First-principles data

Q: What does r2SCAN+rVV10 give for the (001) face of AgInSnSe2S2 (Imma)?
A: The surface energy per unit area is 0.47 J m⁻².

Q: What does r²SCAN give for the (001) face of TiNi5Te2 (I4/mmm) (slab: large)?
A: The DFT-r2SCAN adsorption energy of atomic hydrogen is 0.18 eV, the adsorption energy of CO calculated with the r²SCAN functional is -0.04 eV and the r²SCAN adsorption energy difference ΔE_H − ΔE_CO is 0.22 eV.

Task: estimate the r²SCAN result for FeAlSi (Fdd2).
Answer: E_compound − E_competing phases 116 meV atom⁻¹ and total density of states (TDOS) at EF 0.20 per eV per atom

Q: What does r²SCAN give for Hf5Pt2In4 (Pnma)?
A: The crystal density is 12.88 g/cc, the E_compound − E_competing phases is -7 meV atom⁻¹, the cohesive energy per atom is 5.41 eV per atom and the total density of states (TDOS) at EF is 0.41 per eV per atom.